Simulation summary

DFT (r2SCAN) gives cubic CaZrF6 (Fm-3m) an εs of 5. r2SCAN+rVV10 predicts that Ba2BiCl (#166) has an εs of 16. DFT (r2SCAN) predicts that Rb2SiF6 (#225) has an εs of 5.